Simulation summary

gallium aluminum phosphide Ga$_2$AlP$_3$ (P3m1, trigonal) by r²SCAN -> orientationally averaged effective hole mass (harmonic average) 0.282 m₀
strontium calcium titanium oxide SrCaTi$_2$O$_6$ (Cmmm, orthorhombic) by PBE+U -> orientationally averaged effective hole mass (harmonic average) 1.140 m₀
Zn2Sn2P3As (C2) by GLLB-SC -> orientationally averaged effective hole mass (harmonic average) 0.187 m₀
Sr$_2$OTe (R$\bar{3}$m, rhombohedral) by PBE+D3(BJ) -> orientationally averaged effective hole mass (harmonic average) 0.378 m₀